First-principles data

MS1 predicts that BaPbHf2O6 (space group Fm-3m) has an electron effective mass m* of 0.37 mₑ.
DFT (LDA) gives MgBeSi<sub>2</sub>As<sub>4</sub> (space group I-4, no. 82) (biaxially strained by -1% in the (001) plane) (remark: doubtful) an electron effective mass m* of 0.39 mₑ.
DFT-PBEsol gives Pb<sub>3</sub>CdTe<sub>4</sub> (space group R-3m, no. 166) (biaxially strained by +1.2% in the (0001) plane) an electron effective mass m* of 0.13 mₑ.
PBEsol+D3 predicts that C<sub>4</sub>H<sub>15</sub>B<sub>11</sub>Br<sub>6</sub>Si (space group P-1, no. 2) has an electron effective mass m* of 1.07 mₑ.
DFT-r2SCAN predicts that Cd<sub>2</sub>Zn<sub>3</sub>Se<sub>5</sub> (space group I-4m2, no. 119) has an electron effective mass m* of 0.11 mₑ.
r2SCAN+rVV10 gives C<sub>26</sub>H<sub>34</sub>N<sub>4</sub> (space group P-1, no. 2) (remark: doubtful) an electron effective mass m* of 2.46 mₑ.
mBJ gives Ga<sub>4</sub>Al<sub>4</sub>P<sub>5</sub>As<sub>3</sub> (space group Pmm2, no. 25) (remark: doubtful) an electron effective mass m* of 0.33 mₑ.
r2SCAN+rVV10 gives PbSrSTe (space group R3m, no. 160) an electron effective mass m* of 0.24 mₑ.
LAK predicts that LiCa<sub>2</sub>AgCl<sub>6</sub> (space group R3, no. 146) (at 0.5 GPa) has an electron effective mass m* of 0.52 mₑ.
Experiment gives unstrained SnO2 (rutile, P42/mnm) an electron mass of 0.24 m_e. DFT-HSE06 gives tetragonal rutile stannic oxide (biaxially strained by -1.5% in the (100) plane) an electron effective mass m* of 0.24 mₑ.
DFT-PBEsol gives Pb<sub>3</sub>MgSe<sub>4</sub> (space group R-3m, no. 166) (+0.75% strain applied along the [1-100] axis) (remark: doubtful: the gap is so narrow that the bands may be inverted) an electron effective mass m* of 0.21 mₑ.
mTASK predicts that C<sub>9</sub>H<sub>4</sub>IN<sub>3</sub>S<sub>2</sub> (space group P2<sub>1</sub>/c, no. 14) has an electron effective mass m* of 6.54 mₑ.